At the rev-vdW-DF2 level, an ordered monolayer of the carboxylic acid C12H24O2 (R-COOH → RCOO* + ½ H2, R = undecyl) on bare (111)-oriented iridium surface (remark: not checked against measurements; a thicker slab probably binds a little more strongly; a small difference, which magnifies errors) shows a reaction energy per added molecule (on going from 3.93 to 4.49 per nm², negative if favourable) of -2.1 eV and a reaction energy per added molecule (on going from 4.49 to 5.24 per nm², negative if favourable) of -1.0 eV.
At the r2SCAN ΔSCF on r2SCAN+rVV10 geometries level, a C atom (in C5H7O2; bonded to O and 2 C; one of 2 alike) of reacted acetylacetone (enol) (split into C5H7O2 (on Mg) and H (on O)) on bare MgO(100) (coverage 0.71 per nm²) (remark: not checked against measurements; other products may be lower) shows an initial-state part of the C 1s shift (relative to C bonded to O and 2 C in gaseous Hacac, C-O 1.25 Å, C-C 1.43 to 1.50 Å) of -0.70 eV.
According to r2SCAN, V_C–Sc_Si in 4H-silicon carbide [P63mc] (in its lowest form at each charge) (remark: not checked against measurements) has a transition level above valence band (+1/0) of 1.12 eV, a pressure coefficient of the transition level's height above the valence band (+1/0) of -1 meV/GPa and a pressure coefficient of the transition level's depth below the conduction band (+1/0) of 3 meV/GPa.
According to r2SCAN+rVV10, a 4-atom Ti cluster on CH3-terminated Si(111), with one CH3 per top-layer Si atom (lowest form found, unreacted with the surface) (remark: this method missed its lab check; a much lower form may have been missed; rests on an intact structure that is metastable against reacting with the surface; the flat form may be barely stable, or a saddle) has an energy per atom relative to the bulk metal of 2.85 eV and a binding energy per atom against free atoms (positive if bound) of 2.03 eV.
According to binary-encounter-Bethe (BEB) theory on G0W0 levels//ωB97X-D3(BJ), gaseous MoH(CO) (name: carbonylhydridomolybdenum) (remark: not checked against measurements) has a total electron-impact ionization cross section at 10 eV of 0.584 Å², a total electron-impact ionization cross section at 12 eV of 1.71 Å², a total electron-impact ionization cross section at 15 eV of 3.16 Å², a total electron-impact ionization cross section at 20 eV of 5.15 Å², a total electron-impact ionization cross section at 30 eV of 7.74 Å² and a total electron-impact ionization cross section at 50 eV of 9.53 Å².
At the ωB97M-V//r2SCAN+rVV10 level, the reaction In(CH3)3(g) → In(CH3)2* + CH3* (dissociative adsorption; In(CH3)2 goes to the As atom and CH3 to the Ga atom) at two top atoms that face each other across a trough (bare Ga and bare As) on clean GaAs(110) surface (1.35 nm² cell) (remark: not checked against measurements) shows an adsorption energy before reaction (negative if bound) of -1.11 eV and a reaction energy (from the separated reactants to the product) of -1.45 eV.
At the RPBE on r2SCAN geometries level, aluminum diffusion via vacancies in rhodium silicide [Pnma] (on Si's site, paired with a vacancy of Si, axes b < a < c) (remark: the same calculation in r2SCAN missed its lab check) shows an activation energy of diffusion at a fixed vacancy concentration of 0.79 eV.
According to r2SCAN, an O atom (bonded to 4 Zn at 1.92 to 2.10 Å) in amorphous Ga-Zn-O with Ga:Zn = 1:2 (defect-free, quenched sample 6) (remark: such values missed their lab check; a learned potential made the glass) has a quadrupole coupling C_Q of ¹⁷O of 3.73 MHz and a field-gradient asymmetry η of 0.41.
According to rev-vdW-DF2//r2SCAN+rVV10, the etch reaction CaO(s) + 2 HCl(g) + 2 NH3(g) → CaCl2(NH3)2(g) + H2O(g) of CaO(s) [Fm-3m] (remark: only r2SCAN+rVV10 has a lab check's verdict) has an overall reaction energy per atom removed of -1.05 eV.
According to LAK with a full core hole on r2SCAN geometries, an O atom (neighbours Ga at 1.88 Å (which has 5 O), Ga at 1.96 Å (5 O), In at 2.19 Å (6 O), In at 2.33 Å (6 O)) in amorphous In-Ga-O with In:Ga = 1:5 (defect-free, quenched sample 4, 1 eV broadening, energy scale calibrated to ZnO's measured peak) (remark: such values missed their lab check; a learned potential made the glass) has an onset of the O K-edge absorption (where the cross-section reaches 0.25 Mb) of 532.71 eV, a centroid of the O K-edge absorption (over 528 to 548 eV) of 538.89 eV, a peak energy of the O K-edge absorption (1st of 3 peaks) of 534.1 eV, a peak energy of the O K-edge absorption (2nd of 3 peaks) of 536.9 eV and a peak energy of the O K-edge absorption (3rd of 3 peaks) of 541.2 eV.
According to r2SCAN+rVV10, a surface Co atom (bonded to 9 Co, and to B and Cl of the adsorbate; 0.1 Å above the adsorbate-free surface's top heavy atom; one of 3 alike) beside the adsorbed product of the step BCl3 → BCl2* + Cl* on bare (0001)-oriented cobalt surface (coverage 1.19 per nm²) (remark: the product may have lower forms) has a shortest bond length Co-Co of 2.44 Å, a longest bond length Co-Co of 2.52 Å, a bond length Co-B (to the adsorbate) of 2.07 Å and a bond length Co-Cl (to the adsorbate) of 2.55 Å.
According to PBEsol on HSE06 geometries, Fe_B in boron nitride [F-43m] (charge 0, spin 5/2, about Td symmetry, nucleus: N with 4 B at 1.54 to 1.57 Å, 3.98 Å from the atom with the most spin, mean of 12 alike) has an isotropic ¹⁴N hyperfine coupling a of 0.99 MHz, an axial ¹⁴N hyperfine coupling b (A∥ = a + 2b) of 0.25 MHz, a quadrupole coupling eQVzz/h of ¹⁴N of -0.30 MHz and a net spin on the atom (in its Voronoi cell) of 0.015 electrons.
At the CCSD(T)//ωB97X-D3(BJ) level, the gas-phase dissociative ionization e⁻ + InMe3(OMe2) → InMe2(OMe2) + CH3⁺ + 2 e⁻ (remark: not checked against measurements) shows a thermochemical threshold energy at 0 K of 12.65 eV.
According to ωB97M-V//r2SCAN+rVV10, the reaction O-GaEt2* + O3 → O-GaEt(OOOEt)* (oxidant's insertion; following O-H* + GaEt3 → O-GaEt2* + C2H6; the grafted Ga is bonded to one O and one OH of the surface) on hydroxylated (101) surface of α-cristobalite SiO2, 4.9 OH nm⁻², all single silanols (1.63 nm² cell) (remark: not checked against measurements) has a reaction energy (from the separated reactants to the product) of -3.41 eV and a reaction energy (from the separated reactants to the product, at the best site found) of -3.60 eV.
At the HSE06 level, an O atom (bonded to 3 Al at 1.77 to 1.84 Å; 3.1 Å from the defect's centre; 3.4 Å into the amorphous Al2O3 from the interface) at an O vacancy (charge 0; 1.2 Å into the amorphous Al2O3 from the interface) in a stack of amorphous Al2O3 on amorphous InGa3Zn2O8 (remark: one small model of the interface; includes a wider rearrangement of the stack; atoms move off their sites) shows an intrinsic-atomic-orbital (IAO) charge of O (ground state) of -0.89 e.
At the HSE06 on r2SCAN geometries level, an O atom (bonded to 3 In and 1 Ga; 2.70 Å from the defect) at an O vacancy holding one H (charge -1; as H on metal; the missing O was bonded to 3 In and 1 Ga; nearest metals Ga at 1.7 Å, In at 1.9 Å, In at 2.4 Å, In at 2.5 Å and In at 3.6 Å) in amorphous In-Ga-O with In:Ga = 3:1 (remark: such values missed their lab check; a learned potential made the glass; it may ionize in a larger cell; metals trap two of the electrons, and in HSE06 such forms are almost never as stable as charge +1) shows a quadrupole coupling C_Q of ¹⁷O of -2.69 MHz.
At the harmonic transition-state theory on r2SCAN+rVV10//rev-vdW-DF2 level, the reaction Ru(acac)2(CO)2* → Ru(acac)(CO)2* + acac* on Ru(0001) precovered with 3.8 NH per nm² (1.59 nm² cell, acac: acetylacetonate) (remark: the same calculation in rev-vdW-DF2 missed its lab check on clean surfaces' barriers; any barrier to entering the layer is left out; DFT didn't follow the whole path; may be too fast, as any rise to the separated fragments isn't counted) shows a log10 of the reaction probability per collision from the gas (300 °C, if the layer doesn't block it) of 0.0.
According to r2SCAN on HSE06 geometries, Li_Ga–Cl_O in beta-gallium oxide [C2/m] (charge +1, spin 1, on the Ga site with 4 O at a mean 1.84 Å and the O site with 3 Ga at a mean 1.91 Å, about Cs symmetry, nucleus: O with 3 Ga at 1.86 to 2.04 Å, 2.4 Å from the atom with the most spin, mean of 2 alike) (remark: in a test radical the isotropic part was over 25% off the all-electron value) has an isotropic ¹⁷O hyperfine coupling a of -25.6 MHz and an axial ¹⁷O hyperfine coupling b (A∥ = a + 2b) of -17.6 MHz.
At the r2SCAN+rVV10 level, t-ZrO2:Ga (P42/nmc) with 12.5% Ga on the cation sublattice and 3.12% charge-compensating V_O on the O sublattice (clamped to the polar phase's (001) plane at 0% biaxial strain, in its own lowest orientation, one quasi-random Zr28Ga4O62 cell) (remark: the tetragonal cell is distorted, and is tetragonal only on average) shows a mean bond length of Ga of 1.905 Å and a mean bond length of Zr of 2.144 Å.
At the r2SCAN+rVV10 level, an unsupported 8-cation-layer ZrO2 (100) slab cleaved from the tetragonal P42/nmc phase (indexed on a 3.6 × 3.6 × 5.2 Å cell, with 3 × (O replaced by 2 F) on each face per 37 Å² cell) (remark: not checked against measurements; it may have no barrier to the lower form; only metastable) shows an energy above the lowest structure found for this film of 68 meV per cation.
At the RPBE level, B diffusion along the coincidence interface of Ir(111) with Ti-terminated TiN(111) (matched at 16:13 surface cells, rotated by 13.9°, TiN strained by 0.8% and 0.8%) (remark: the same calculation in r2SCAN missed its lab check; an idealized interface) shows an energy of the substitutional B above the most stable state of B there of 0.89 eV and an energy of the interstitial B above the most stable state of B there of 0.00 eV.
At the HSE06 ΔSCF level, an O atom (bonded to 1 Si at 1.64 Å and 2 Zr at 2.13 to 2.23 Å; 4.9 Å from the defect's centre; 0.1 Å into the amorphous ZrO2 from the interface) at an O vacancy (charge +1; spin moment 1 μB; 2.8 Å into the amorphous ZrO2 from the interface) in a stack of ZrO2 on SiO2 (both amorphous) (remark: atoms' shifts narrowly missed their lab check; one small model of the interface; the mean of any spin-split line; includes a wider rearrangement of the stack; atoms move off their sites) shows a core-level O 1s binding-energy shift (relative to the same atom without the defect) of 0.90 eV.
At the LC-ωPBE level, a Ge dangling bond (backed by two Ge and one Si) near the interface of SiO2 on relaxed Si0.25Ge0.75(001) (0.5 Å into the Si0.25Ge0.75 from interface 2, total charge 0, reaction: Ge• + HCl → Ge-Cl + H) (remark: one path at one site in one model; a route with other bond changes is lower; not checked against measurements) shows a forward barrier of 1.40 eV and a reverse barrier of 0.29 eV.
According to PBEsol, amorphous W48Si12C40 (melt-quenched) (remark: some light atoms bonded to each other; a learned potential made the glass) has a typical distance from Si to the nearest Si of 2.61 Å, a typical distance from Si to the nearest C of 2.01 Å, a typical distance from Si to the nearest W of 2.51 Å, a typical distance from C to the nearest C of 2.75 Å, a typical distance from C to the nearest W of 2.07 Å and a typical distance from W to the nearest W of 2.76 Å.